YCoSi (space group P4/nmm) | r2SCAN | mean spins with what they induce (Co): 0.69 μB
Ca2MnF6 (space group P42/mnm) | r²SCAN+U | mean spins with what they induce (Mn): 5 μB